{"formula": "NiMoO4", "sg": "P-1", "xc": "r2SCAN+U+rVV10", "remark": "the magnetic order is undecided", "total magnetic moment per atom [μ_B/atom]": 0.33}
{"formula": "VAs2", "sg": "I4/mcm", "xc": "r2SCAN meta-GGA", "total magnetic moment per atom [μ_B/atom]": 0.00}
{"formula": "GdScWO6", "sg": "P321, trigonal", "xc": "BEEF-vdW", "remark": "the magnetic order is undecided", "total magnetic moment per atom [μ_B/atom]": 0.26}
{"formula": "W3ReSi8", "sg": "Cmmm, orthorhombic", "xc": "r2SCAN meta-GGA", "total magnetic moment per atom [μ_B/atom]": 0.00}
{"formula": "Mo11TcGe12Si12", "sg": "Amm2, orthorhombic", "xc": "r2SCAN meta-GGA", "total magnetic moment per atom [μ_B/atom]": 0.00}
{"formula": "1T-vanadium(IV) sulfide", "sg": "P-3m1, trigonal", "xc": "r2SCAN+D4", "remark": "the magnetic order is undecided", "total magnetic moment per atom [μ_B/atom]": 0.33}
{"formula": "MnAlSi", "sg": "Fdd2, orthorhombic", "xc": "r2SCAN meta-GGA", "total magnetic moment per atom [μ_B/atom]": 0.00}
{"formula": "Ni2ReTe6", "sg": "P-31m", "xc": "DFT-LDA", "total magnetic moment per atom [μ_B/atom]": 0.00}
{"formula": "Pt2Ge", "sg": "P63/mmc, hexagonal", "xc": "r2SCAN meta-GGA", "total magnetic moment per atom [μ_B/atom]": 0.00}
{"formula": "BaSrMn2O6", "sg": "P31m, trigonal", "xc": "r2SCAN meta-GGA", "total magnetic moment per atom [μ_B/atom]": 0.00}
{"formula": "Ti7In2B12", "sg": "P-6m2, hexagonal", "xc": "r2SCAN meta-GGA", "total magnetic moment per atom [μ_B/atom]": 0.00}
{"formula": "ScTi3Ni3Pt9", "sg": "C2/m, monoclinic", "xc": "r2SCAN meta-GGA", "total magnetic moment per atom [μ_B/atom]": 0.03}
{"formula": "Y2Po2O7", "sg": "Fd-3m, cubic", "xc": "r2SCAN meta-GGA", "total magnetic moment per atom [μ_B/atom]": 0.00}
{"formula": "Cu4Mo5O17", "sg": "P-1, triclinic", "xc": "r2SCAN meta-GGA", "total magnetic moment per atom [μ_B/atom]": 0.00}
{"formula": "Na3Pt4Ga7", "sg": "Immm, orthorhombic", "xc": "r2SCAN meta-GGA", "total magnetic moment per atom [μ_B/atom]": 0.00}
{"formula": "gamma-BiB3O6", "sg": "P21/c", "xc": "r2SCAN+rVV10", "total magnetic moment per atom [μ_B/atom]": 0.00}
{"formula": "NaPt3In5Ga", "sg": "P-3m1", "xc": "r2SCAN+rVV10", "total magnetic moment per atom [μ_B/atom]": 0.00}
{"formula": "orthorhombic calcium titanium oxide", "xc": "r2SCAN meta-GGA", "total magnetic moment per atom [μ_B/atom]": 0.00}
{"formula": "Zn8Al7GeSiP7S8", "sg": "R3m, rhombohedral", "xc": "r2SCANh", "total magnetic moment per atom [μ_B/atom]": 0.00}
{"formula": "ThCu4Zn", "sg": "F-43m", "xc": "r2SCAN meta-GGA", "total magnetic moment per atom [μ_B/atom]": 0.00}
{"formula": "PbV2O7", "sg": "C2, monoclinic", "xc": "r2SCAN+U", "total magnetic moment per atom [μ_B/atom]": 0.00}
{"formula": "Pt4Ge", "sg": "Cmmm, orthorhombic", "xc": "r2SCAN meta-GGA", "total magnetic moment per atom [μ_B/atom]": 0.00}
{"formula": "InSBr (indium thiobromide)", "sg": "R3m, rhombohedral", "xc": "HSE06+D3", "total magnetic moment per atom [μ_B/atom]": 0.00}
{"formula": "Tl2InGaTe4", "sg": "I-42m, tetragonal", "xc": "r2SCAN+rVV10", "total magnetic moment per atom [μ_B/atom]": 0.00}
{"formula": "(CO2)(SO2F2)", "sg": "P42cm, tetragonal", "xc": "r2SCAN+rVV10", "total magnetic moment per atom [μ_B/atom]": 0.00}
{"formula": "Ag2BiCuAl4O12", "sg": "Immm, orthorhombic", "xc": "HSE06 hybrid DFT", "total magnetic moment per atom [μ_B/atom]": 0.00}
{"formula": "Bi3Nb8N6", "sg": "P-3, trigonal", "xc": "r2SCAN meta-GGA", "total magnetic moment per atom [μ_B/atom]": 0.00}
{"formula": "CsNi20N4", "sg": "P4/mmm, tetragonal", "xc": "r2SCAN meta-GGA", "remark": "the magnetic order is undecided", "total magnetic moment per atom [μ_B/atom]": 0.34}
{"formula": "Lu2OsAl3", "sg": "P63/mmc", "xc": "r2SCAN meta-GGA", "total magnetic moment per atom [μ_B/atom]": 0.00}
{"formula": "CdBe2S3", "sg": "Cmc21, orthorhombic", "xc": "r2SCAN+rVV10", "total magnetic moment per atom [μ_B/atom]": 0.00}
{"formula": "Sc8Zr4ReCo2InSi2", "sg": "Immm, orthorhombic", "xc": "r2SCAN meta-GGA", "total magnetic moment per atom [μ_B/atom]": 0.00}
{"formula": "Cu3Sc2AlO6", "sg": "C2/m", "xc": "r2SCAN meta-GGA", "total magnetic moment per atom [μ_B/atom]": 0.00}